dimolybdenum nitride in I4₁/amd, #141, free-standing [100] NW (diameter 0.46 nm), wire stoichiometry Mo₄N₂, 6 atoms in the 1D unit cell; DFT-r2SCAN (remark: magnetic here, unlike the bulk, perhaps spuriously; another spin state competes); largest local magnetic moment on any atom 0.09 μ_B; lowest site magnetic moment (largest moment taken as positive) -0.01 μ_B; signed sum of atomic magnetic moments in the 6-atom cell 0.16 μ_B
the reaction SiH4* + Cl* → SiH3* + HCl* on Mo(110) precovered with 8.9 Cl per nm², 1.12 nm² cell; harmonic transition-state theory on r²SCAN+rVV10//rev-vdW-DF2 (remark: the same calculation in rev-vdW-DF2 missed its lab check on clean surfaces' barriers; an adsorbed state may be short-lived; it may split as it lands; a lower path, on which other bonds change too, may exist; only an estimate, as no saddle converged); log10(k_f/s⁻¹) at 200 °C, per site at unit coverages -10.1; log10(k_f/s⁻¹) at 300 °C, per site at unit coverages -6.5; log10(k_f/s⁻¹) at 400 °C, per site at unit coverages -4.0
cobalt in Fm3̄m, #225, unsupported (111) film with a thickness of 0.8 nm, made, 4-layer slab at 300 K, current in the [12̄1] direction; RPBE on rescaled PBEsol geometries (remark: not checked against measurements; a lower magnetic state may have been missed); conductance per unit width in the ballistic limit 11.7 G₀/nm; Sharvin conductance per unit cross section G_Sh/A 1.10 ×10¹⁵ S/m²; ballistic conductance per unit area relative to bulk 0.692; bulk-normalized conductivity (CRTA, same τ as bulk) 0.878; percentage of ballistic conductance carried by majority-spin electrons 45 %
reaction of NH₂OH, via its O atom, with the WO₃ cluster model WO₂(OH)-OWO₂OH that breaks the W–O bond in aqueous solution, 3 extra explicit H2O, [etchant] = 1 M, incoming ligand coordinates to the metal first; PBE0-D3(BJ)/SMD//B3LYP-D4 (remark: this method missed its lab check; rough, as its top isn't a saddle; B3LYP-D4 and ωB97M-V disagree, so the saddle may be misplaced; the metal has fewer neighbors than in many solids, so may react far more easily than its film; the metal may hold too few waters; ωB97M-V's barriers on metals are below measured ones; forms with a further bridge, which can be much lower, were left out); ΔG‡(25 °C, largest rise from reactants or any earlier minimum) 53.7 kJ mol⁻¹; log10 of the per-bond transition state theory rate in s⁻¹ at 25 °C in 1 M etchant 3.4
an adlayer of atomic C on Si-terminated C49-TiSi2(021) (axes a < c < b), 1.36 nm² cell; r²SCAN+rVV10//rev-vdW-DF2 (remark: not checked against measurements; the surface itself rearranges); E_f per adsorbate at 9.6 nm⁻² (average, referenced to CH₄(g) and H₂(g)) 2.08 eV; E_f per adsorbate at 11.1 nm⁻² (average, referenced to CH₄(g) and H₂(g)) 2.15 eV
Cl at the Ir/TaN coincidence phase boundary, (111) plane of Ir against the Ta-terminated (0001) plane of WC-type TaN, one impurity atom per 1.02 nm², near-coincidence match of 16:13 surface cells, in-plane rotation 13.9°, misfit accommodated by straining TaN 2.7% and 2.7%; DFT-r2SCAN (remark: not checked against measurements; an idealized interface, with no sites tried inside the TaN; the host has moments that may be an artifact; the conductor would break within itself first); free-surface segregation energy, solute on the TaN fracture surface, referenced to a substitutional site in bulk iridium (negative if bound) -8.43 eV
the gas-phase dissociative electron attachment e⁻ + NEt2 → CH3CH2NCH2 + CH3⁻, parent molecule: diethylaminyl radical; PBE0-D3(BJ)//ωB97X-D3(BJ) (remark: not checked against measurements); thermochemical reaction threshold ΔE(0 K) 1.25 eV
Ni in Fm-3m, interstitial O, ferromagnetic, most stable site, O next to 6 Ni, O taken from O2 gas; RPBE (remark: this method missed its lab check on heats of solution); solution energy E_sol excluding zero-point energy 0.86 eV; solution energy E_sol including zero-point energy 0.89 eV
gas-phase dissociation SnCl3(OiPr) → SnCl2(OiPr) + Cl; PBE0-D3(BJ)//ωB97X-D3(BJ) (remark: not checked against measurements); BDE(0 K) 3.52 eV
HfF₄(100) facet, reaction Hf* + 4 F* + THF(g) → Hf vacancy + HfF4(THF)(g) at a top Hf atom (originally bonded to 6 F), A = 1.52 nm² per surface cell; rev-vdW-DF2//r²SCAN+rVV10 (remark: not checked against measurements); energy change of the overall reaction per etched atom 1.76 eV
neutral Si atom interacting with a neutral Pb atom in vacuum, lowest-energy state found, classical scattering from the repulsive branch, as a function of c.m. collision energy; scalar-relativistic PBE0 (remark: not checked against measurements); momentum-transfer cross section at 100 eV 4.22 Å²; momentum-transfer cross section at 300 eV 2.61 Å²; momentum-transfer cross section at 1000 eV 1.39 Å²; momentum-transfer cross section at 3000 eV 0.697 Å²
Ta_2 on the (101) surface of α-cristobalite SiO₂ bearing 4.9 F atoms per nm², without surface reaction; rev-vdW-DF2 (remark: the same calculation in r2SCAN+rVV10 missed its lab check; an atom lies within the surface; rests on an intact structure that is metastable against reacting with the surface; the program warned about an electronic state); energy of the heaped or upright form less the flat-lying form 1.16 eV
gaseous SnH2I, name: dihydridoiodotin; r²SCAN-D4//ωB97X-D3(BJ) (remark: not checked against measurements); vertical ionization potential 8.30 eV; adiabatic IP 7.64 eV; adiabatic electron affinity EA_ad 2.61 eV
amorphous InGaZnO₄ cooled from the melt at 3 K/ps, Ga atom (bonded to 5 O; 2.11 Å from the defect) at an O vacancy holding two H (charge +2; as one H on metal and a hydroxyl; the missing O was bonded to 3 Ga; nearest metals Ga at 1.6 Å, Ga at 2.1 Å, Ga at 2.7 Å, Ga at 2.9 Å and In at 3.4 Å); LAK on r²SCAN geometries (remark: such values missed their lab check; a learned potential made the glass; includes a lasting rearrangement of the glass); ⁷¹Ga quadrupolar coupling constant C_Q 22.3 MHz
reaction Ni(iPr-amd)2* → Ni(CH3CH(CH2)NC(CH3)NCH(CH3)CH3)(iPr-amd)* + H* on Al/Ni-terminated NiAl(110) precovered with 12.2 Al per nm², 1.64 nm² cell, iPr-amd: N,N'-diisopropylacetamidinate; RPBE//rev-vdW-DF2 (remark: the surface itself rearranges); apparent activation energy relative to the gas-phase reactant 0.75 eV
wz-AlN with a cation-site La concentration of 8.33%, (0001) film, ε_xx = ε_yy = -2%, single SQS cell (Al₄₄La₄N₄₈); r²SCAN+rVV10; mean q_B(Al) 2.50 e; mean q_B(La) 1.79 e; mean q_B(N) -2.44 e